Formula & Space group & Method & Result \\
\hline
rhombohedral BiAlO$_{3}$ & - & HSE06 with spin-orbit coupling & excess of the least direct gap over the band gap by HSE06 with spin-orbit coupling 0.01 eV; narrowing of HSE06's band gap by spin-orbit coupling 0.43 eV \\
YIr$_{2}$O$_{6}$ & P$\bar{3}$1m & HSE06 & volume 12.4 Å³/atom \\